CuZnS2 (116) (P-4m2, #115)
functional: DFT-r2SCAN
vacuum work function: 5.96 eV